DFT results

With PBEsol on rescaled r²SCAN geometries, we obtain for cleavage through a sheet of W on Co sites in the (111) plane of CoSi2 (space group Fm-3m) (fluorite-type structure, 2.05 W per nm² or 1 per 4 primitive cells of the plane, neutral cell, cut between atomic planes 1.53 Å apart, with Si outermost on both sides) (remark: not checked against measurements) a change in rigid work of separation per W atom relative to the pure crystal of -0.27 eV, a maximum traction under rigid separation (estimated at the r2SCAN peak-traction opening) of 28.4 GPa and a relative shift of the maximum traction from the pure-crystal value, estimated at the opening of maximum traction in r2SCAN of -2.7 %. With LAK on r²SCAN geometries, we obtain for Ge-substituted AlSb (F-43m, Sb-site dopant fraction 6.25%, dopant concentration 1.1×10²¹ cm⁻³) (neutral dopants in a periodic supercell, lattice constants fixed at the undoped r2SCAN+rVV10 values, without SOC) (remark: not checked against measurements) a carrier group velocity at the Fermi surface divided by that of the pristine host band, corrected for the array's zone folding of 1, a Fermi-surface spectral weight of the unfolded band of 94 %, a Ge-derived fraction of the band at the Fermi level E_F of 7.4 % and a band weight on replaced host atom (undoped, at FS) of 5.3 %. With rev-vdW-DF2, we obtain for an ordered monolayer of the amine C10H6F17N (R-NH2 → RNH2*, R = 1H,1H,2H,2H-perfluorodecyl) on bare Ag(111) (3.47 molecules per nm², 1 per cell) (remark: this kind of calculation missed its lab check; such changes were mostly too negative) a ΔΦ of -1.19 eV. With PBEsol on r²SCAN+rVV10 geometries, we obtain for a freestanding (100)-oriented film of rocksalt GaN (Fm-3m, 8 cation layers thick) ((2×2) surface cell of 36 Å², 2 H2O adsorbed per side) (remark: the same calculation in r2SCAN+rVV10 missed its lab check; it may have no barrier to the lower form; only metastable) an E_surf (mean of both faces, relative to the crystal and free H2O at 0 K) of -1.26 J/m² and a reaction energy per H2O taken up by the bare film (negative if exothermic) of -2.563 eV. With rev-vdW-DF2, we obtain for the reaction Al(CH3)2ClI* + Cu* → Al(CH3)ClI* + Cu(CH3)* on Al/Cu-terminated θ-CuAl2(101) (remark: this method puts whole depositions too far uphill) a reaction energy for separately adsorbed reactants and products of -0.10 eV. Calculations on Ga replacing Al neighboring the N self-interstitial in wurtzite aluminum nitride (charge +1, spin 1, about Cs symmetry, nucleus: N with 3 Al at 1.87 to 1.91 Å and 1 Ga at 1.89 Å, 2.85 Å from the atom with the most spin, mean of 2 alike) with HSE06 yield an isotropic ¹⁴N hfcc of 2.93 MHz, a nitrogen-14 anisotropic hyperfine parameter (A∥ − a)/2 of 0.94 MHz, a ¹⁴N nuclear quadrupole coupling constant of 1.19 MHz, an asymmetry parameter of the electric-field-gradient (EFG) tensor of 0.15, a site spin magnetisation (Voronoi-cell integration) of 0.031 electrons and a s-orbital spin population in the atom's PAW sphere of 0.002 electrons. With r2SCAN, we obtain for a Zn atom (bonded to 3 O; to 4 O without the defect; 2.83 Å from the defect) at an O vacancy holding one H (charge +1; as H on metal; the missing O was bonded to 1 Ga and 3 Zn; nearest metals Ga at 1.8 Å, Zn at 2.1 Å, Zn at 2.6 Å, Zn at 2.8 Å and Ga at 3.2 Å) in amorphous Ga-Zn-O with Ga:Zn = 1:5 (remark: not checked against measurements; a learned potential made the glass; without the cell's charged background, about 0.2 eV higher per unit of positive charge; with the core hole its sign may differ) a Zn 1s XPS binding energy shift (initial-state approximation) referenced to the mean of all Zn sites in the defect-free film of 0.74 eV and a ΔE_B(Zn 1s, initial state) with respect to the same site in the defect-free cell of 0.44 eV. Calculations on CH3CH(CH3)OH* dissociation to CH3CH(CH2)OH* and H* on the Ru(0001) surface at a Cp precoverage of 1.9 nm⁻² (slab area 1.59 × 10⁻¹⁴ cm² per cell) with RPBE//rev-vdW-DF2 (remark: any barrier to entering the layer is left out) yield a TS energy vs. gas-phase reactant of 1.34 eV. With DD-r²SCAN, we obtain for C replacing O neighboring Y replacing Hf in baddeleyite-type hafnium oxide (ground-state configuration in each charge state) (remark: not checked against measurements) a (+2/0) transition level above the valence band of 3.51 eV, a linear pressure coefficient of ε(+2/0) − E_VBM of 22 meV/GPa and a pressure coefficient of E_C − ε(+2/0) of -14 meV/GPa. Calculations on Pca2₁ Hf0.5Zr0.5O2 with 6.25% Ho on cation sites, compensated by vacancies on 1.56% of O sites (σ = 0, Hf15Zr15Ho2O63 SQS (one configuration), lowest path found for P reversal of 32 f.u., no constraint on the path) with r2SCAN (remark: not checked against measurements) yield a polarization switching barrier of 41.4 meV per formula unit. Calculations on substitutional Ge neighboring the C self-interstitial in diamond (carbon) (charge +1, spin 1/2, about C1 symmetry, nucleus: C with 3 C at 1.52 Å and 1 Ge at 1.81 Å, 4.12 Å from the atom with the most spin) with HSE06 yield an A(¹³C) principal value (smallest in magnitude) of 13.0 MHz, an intermediate-magnitude principal value of the ¹³C hyperfine tensor of 13.1 MHz, a principal ¹³C hyperfine coupling constant of largest magnitude of 23.2 MHz and a core spin-polarisation contribution to the ¹³C Fermi contact term of -3.52 MHz. With PBEsol, we obtain for the band of the antisymmetric B-Cl stretch of Cl bonded to B (mixed with the skeletal bend at B bonded to two Cl and O; one mode per cell) at the reacting site after the step O-H* + BCl3 → O-BCl2* + HCl on α-cristobalite SiO2(101) with 4.9 single silanols per nm² (1.6 nm² cell) (remark: not checked against measurements; the product may have lower forms; rough, from few k-points) an IR intensity per cell summed over both in-plane directions of 490 km/mol. With r²SCAN on r²SCAN+rVV10 geometries, we obtain for intact adsorbed pyridine on (100)-oriented Si0.5Ge0.5 in the 2×1 dimer reconstruction with one chemisorbed Cl at every dimer atom (at a coverage of 0.82/nm²) (remark: one random arrangement of the alloy; a bond of the surface opens) a change in vacuum level on adsorption (after minus before) of -1.48 eV. With HSE06 ΔSCF on r²SCAN+rVV10 geometries, we obtain for an N atom (in C4H12HfN2; bonded to 2 C and Hf) of the adsorbed product of the step O-H* + O-Hf(NMe2)3* → (O)2Hf(NMe2)2* + HNMe2 (earlier: Hf(NMe2)4 binds at O-H and loses NMe2 as HNMe2) on a-InGaZnO4 functionalized with OH at 6.9 groups/nm² (at a coverage of 0.86/nm²) (remark: its lab check passed, but had no case like this; one small patch, and a learned potential made the glass; the surface is metastable, as it has a lower form; the product may have lower forms) a N 1s BE (vs. E_vac of the adsorbate-free surface, one-point calibration to experiment) of 402.34 eV. With RPBE//r²SCAN+rVV10, we obtain for the reaction Cu(PF3)2* + 2 Cl* → Cu vacancy + CuCl2(PF3)2(g) at a top Cu atom (originally bonded to 4 Cl) on (001) CuCl2 (periodic surface cell, 1.67 nm² in area) (remark: not checked against measurements; a lower magnetic state may exist; an electron also moves, which the equation doesn't show; another spin state is close in energy; its electronic state is in doubt) a desorption energy of the etching product of 0.02 eV. Calculations on an O atom (neighbours Zn at 1.86 Å (which has 4 O), Ga at 2.01 Å (5 O), Zn at 2.02 Å (4 O), Zn at 2.36 Å (4 O); 2.51 Å from the defect) at interstitial H (charge -1; as H on metal; nearest metals Zn at 1.6 Å, Zn at 1.7 Å, Zn at 2.8 Å, Zn at 2.8 Å and Ga at 3.0 Å) in a-InGaZnO (In:Ga:Zn = 2:1:3) with HSE06 ΔSCF on r²SCAN geometries (remark: not checked against measurements; a learned potential made the glass; usually not the lowest form at this charge; without the cell's charged background, about 0.2 eV higher per unit of positive charge) yield an O 1s binding energy relative to the average for oxygen in the defect-free film of -0.28 eV. Calculations on a Ga atom (bonded to 5 O at 1.84 to 2.13 Å) in amorphous In-Ga-Zn oxide (In:Ga:Zn = 3:2:1) (defect-free, quenched sample 3) with HSE06 on r²SCAN geometries (remark: such values missed their lab check; a learned potential made the glass) yield a ⁷¹Ga C_Q of -26.5 MHz. Calculations on a near-interface V_Si for SiO2 on polar-face 4H-SiC (model 4) (interface 2: SiO2 on C-face 4H-SiC(000-1), depth in SiC: 1.3 Å, nearest neighbors of site: 4 C) with TASK (remark: one site in one model; the defect moves or rebonds away from this site; the same calculation in HSE06 missed its lab check) yield an effective correlation energy U_eff at charge state -2 of 0.26 eV and an effective correlation energy U_eff at charge state -3 of 0.55 eV. Calculations on an F atom (in F5W; bonded to W; one of 3 alike) of reacted WF6 (split into F5W (on Al and O) and F (on Al)) on clean amorphous Al2O3 surface (at a coverage of 0.90/nm²) with PBEsol ΔSCF on r²SCAN+rVV10 geometries (remark: its lab check passed, but had no case like this; one small patch, and a learned potential made the glass; other products may be lower; less sure, as electrons probably drifted into a level that the hole pulls down) yield a F 1s BE (vs. E_vac of the adsorbate-free surface, one-point calibration to experiment) of 691.90 eV. Calculations on RhCl(PF3)* → RhCl* + PF3* on Rh(100) with harmonic transition-state theory on r²SCAN+rVV10//rev-vdW-DF2 (remark: the same calculation in rev-vdW-DF2 missed its lab check on barriers; an earlier saddle may be higher) yield a log₁₀ of the forward rate constant k_f (s⁻¹) at 200 °C of 12.5, a log₁₀ of the forward rate constant k_f (s⁻¹) at 300 °C of 12.4, a log₁₀ of the forward rate constant k_f (s⁻¹) at 400 °C of 12.4 and a log10 of the reverse rate coefficient in s⁻¹ per surface site at 300 °C, for unit coverages of the reacting species of 11.3. With rev-vdW-DF2, we obtain for SiH3Cl adsorbed on Si-terminated Mo3Si(110) precovered with 17.0 O per nm² (1.35 nm² cell) (remark: the surface itself rearranges; the layer rearranges into a lower form than its reference; it may split as it lands; the search may have missed a lower arrangement of the layer; may include a further rebuilding of the surface) a total net Bader charge summed over the adsorbate atoms of 0.06 e, an adsorption-induced work function shift Δφ of -0.38 eV and a highest unscaled harmonic adsorbate frequency ω_max of 2221 cm^-1. Calculations on random substitution of iridium by fluorine in iridium (space group Fm-3m) (12.0 defects per 100 lattice sites) with PBEsol (remark: the lattice partly rebuilt itself on relaxing) yield a ρ of 20.3 g/cc and a volume dilatation referred to a perfect lattice of as many sites (uncertain by no less than 0.5 percentage points) of -0.6 %. With HSE06 on r²SCAN geometries, we obtain for a Ga atom (bonded to 6 O at 1.96 to 2.07 Å) in a-InGaZnO (In:Ga:Zn = 1:4:1) (melt-quench model no. 5, without defects) (remark: such values missed their lab check; a learned potential made the glass; the sign means little, as η is near 1) a ⁷¹Ga C_Q of -8.7 MHz. Calculations on an O atom (bonded to 2 In and 1 Ga; 3.27 Å from the defect) at an O vacancy (charge +2; the missing O was bonded to 3 In and 1 Ga; nearest metals In at 2.1 Å, Ga at 2.4 Å, In at 2.5 Å, In at 2.7 Å and Ga at 3.3 Å) in amorphous In-Ga-O with In:Ga = 3:1 with HSE06 on r²SCAN geometries (remark: such values missed their lab check; a learned potential made the glass) yield a ¹⁷O NMR quadrupolar coupling parameter C_Q of 3.94 MHz. Calculations on Mn on Nb's site in ferroelectric LiNbO3 (space group R3c) (with the pure elements as reservoirs) with HSE06 (remark: a hybrid suits this metal reservoir poorly; not checked against measurements) yield a defect formation energy E^f for a mid-gap Fermi level of 5.13 eV, an energetically most favorable charge state, Fermi level halfway between VBM and CBM of -1 e, a ΔE_f(q = +2) with the Fermi energy at the VBM of 3.91 eV, a ΔE_f(q = +1) with the Fermi energy at the VBM of 5.08 eV, a ΔE_f(q = 0) with the Fermi energy at the VBM of 6.32 eV and a ΔE_f(q = -1) with the Fermi energy at the VBM of 7.70 eV. Calculations on intact adsorbed EtCOOH on ZrO2(-111) (monoclinic, hydroxylated, bridging OH at 4.5 nm⁻²) (at a coverage of 0.75/nm²) with r²SCAN on r²SCAN+rVV10 geometries (remark: at best metastable, as a reacted form is lower; a bond of the surface opens) yield a change in vacuum level on adsorption (after minus before) of -0.16 eV. Calculations on a short-circuited TiN(111)/Al0.67Sc0.33N(0001)/TiN(111) capacitor with a wurtzite film and Ti-terminated electrodes (8 cation planes thick, ordered alloy with zigzag chains of the rarer cation, rock-salt TiN strained to fit the film, abrupt single-domain model, with Al in place of all the outermost cations at its top interface, polarized toward the top interface) with TASK on r²SCAN+rVV10 geometries (remark: the same calculation in HSE06 missed its lab check; the electrode is strained by up to 5.6%) yield an n-type Schottky barrier with polarisation pointing away from the interface of 0.85 eV, an electron Schottky barrier height with polarization pointing toward the interface of 2.08 eV, a p-type Schottky barrier with polarisation pointing away from the interface of 3.13 eV and a Φ_p (P pointing toward the interface) of 1.90 eV. Calculations on the [Pb(SO4)2(H2O)4]²⁻ dianion in the aqueous phase (octahedral, singlet, ligand bound by 2 sulfuryl O; ligand, in any protonation state: sulfate) with ωB97M-V/SMD//B3LYP-D4 with 12 explicit outer waters yield a sum of IAO charges on the outer-shell water molecules of -0.38 e. Calculations on a free-standing 0.85 nm thick (01-12) film of Pt2Al3 (space group P-3m1) (12 atomic layers) with PBEsol + non-self-consistent spin-orbit coupling on rescaled r²SCAN geometries yield a N(E_F) of 0.364 states/(eV atom). Calculations on Ir_Si defect 0.5 Å beneath the Si/Ti-terminated (131) surface of C54 TiSi2 (a < b < c setting, Ir relaxes off-site) with r²SCAN+rVV10 on rescaled rev-vdW-DF2 geometries (remark: the same calculation in rev-vdW-DF2 missed its lab check on pure metals; metastable, as a structure with a displaced host atom lies lower) yield a reaction energy ΔE for host + Ir(s) → Ir-substituted host + Si(s) of -0.33 eV and a segregation energy relative to the equivalent site 4.6 Å below the surface (negative if this site is favored) of -1.37 eV. Calculations on Al(CH3CH(CH2)CH3)3 adsorbed on Al/Sc-terminated Al3Sc(111) precovered with 6.9 Cl per nm² (slab area 2.03 × 10⁻¹⁴ cm² per cell) with rev-vdW-DF2 (remark: this method missed its lab check on clean surfaces) yield an adsorption energy, with more negative values meaning stronger binding of -0.87 eV. With HSE06 on r²SCAN geometries, we obtain for a Zn atom (bonded to 4 O; 2.43 Å from the defect) at interstitial H (charge -1; as a hydroxyl; nearest metals Zn at 2.2 Å, Zn at 2.4 Å, Zn at 2.4 Å, Zn at 2.5 Å and Zn at 2.6 Å) in amorphous Ga-Zn-O with Ga:Zn = 1:2 (remark: such values missed their lab check; a learned potential made the glass; metals trap two of the electrons, and in HSE06 such forms are almost never as stable as charge +1; includes a lasting rearrangement of the glass; the sign means little, as η is near 1) a ⁶⁷Zn quadrupole coupling constant (C_Q) of -25.1 MHz.